DFT results

Q: What does r2SCAN give for NiFeB2 in Pmc21 (ISPIN = 1)?
A: The formation energy is -0.21 eV/atom.